| crystal | symmetry | theory | result |
|---|---|---|---|
| Ti2Fe3Si | P63/mmc | r2SCAN | mass per unit volume 6.25 g/cc; cohesive energy Ec 5.16 eV per atom; DOS at the Fermi level 0.363 per eV per atom |
| Cr(OH)F2·H2O | P21 | r2SCAN+U+rVV10 | largest atom-resolved magnetic moment 2.41 μB; spontaneous magnetization 0.00 T; energy gain of the FM state over the most stable alternative spin configuration -20 meV per magnetic atom |